SrMg9Al3 (C2/m, #12)
functional: r2SCAN
3p-projected electron count per Al site in the occupied bands: 3.4
barycentre of the filled part of the Al 3p band referenced to the Fermi energy: -2.69 eV